First-principles data

At the optB88-vdW level, the (110) surface of CrNi4 (space group I4/m) (7.8 Å film) (remark: doubtful: it includes the strain energy of another functional's geometry) shows a surface formation energy of 3.06 J/m².